First-principles data

We ran optB88-vdW//rev-vdW-DF2 on the reaction Ru(acac)2(CO)2(g) + 2 Al(CH3)3(g) → Ru(s) + 2 Al(acac)(CH3)2(g) + 3/4 Hacac(g) + 1/4 CO2(g) (Hacac: acetylacetone (enol), acac: acetylacetonate) (remark: this method missed its lab check, putting depositions too far uphill) and found that its ZPE-uncorrected reaction energy (electronic energies only) is -4.42 eV, its reaction Gibbs energy at 200 °C with all gaseous species at partial pressures of 1 bar is -3.96 eV, its reaction Gibbs energy at 300 °C with all gaseous species at partial pressures of 1 bar is -3.89 eV and its reaction Gibbs energy at 400 °C with all gaseous species at partial pressures of 1 bar is -3.81 eV.

When the reaction MoCl4(g) + 2 chd(g) → Mo(s) + 2 C6H6(g) + 4 HCl(g) (chd: 1,3-cyclohexadiene) is calculated with RPBE//rev-vdW-DF2 (remark: this method missed its lab check, putting depositions too far uphill), the ZPE-uncorrected reaction energy (electronic energies only) is 0.17 eV, the reaction Gibbs energy at 200 °C with all gaseous species at partial pressures of 1 bar is -1.88 eV, the reaction Gibbs energy at 300 °C with all gaseous species at partial pressures of 1 bar is -2.22 eV and the reaction Gibbs energy at 400 °C with all gaseous species at partial pressures of 1 bar is -2.58 eV.